Compound, System, Theory, Remark, Result
"bare, unpassivated (110) RuAl", "surface Ru atom (bonded to 6 Al and 4 Ru, and to C and O of the adsorbate; 0.1 Å above the adsorbate-free surface's top heavy atom) beside intact adsorbed CF3COOH, coverage 1.00 per nm²", PBEsol ΔSCF on r2SCAN+rVV10 geometries, "its lab check passed, but had no case like this; its calibration, in a metal, may not carry over", "Ru 3d5/2 core-level binding energy (CLBE, Fermi-level reference, aligned to one measured peak) 279.18 eV"
clean Ru(0001) surface, "surface Ru atom (bonded to 9 Ru, and to O of the adsorbate; level with the adsorbate-free surface's top heavy atom; one of 3 alike) beside intact adsorbed Si(OEt)4, coverage 0.99 per nm²", RPBE ΔSCF on r2SCAN+rVV10 geometries, "its lab check passed, but had no case like this", "Ru 3d5/2 core-level binding energy (CLBE, Fermi-level reference, aligned to one measured peak) 279.75 eV; Ru 3d5/2 relative binding energy (substrate line set to zero) -0.24 eV"